A freestanding sheet of SnHgSe2 (bilayer, 180° twist, Se on top of Sn) was studied in HISS, where its calculated electronic band gap equals 0.17 eV.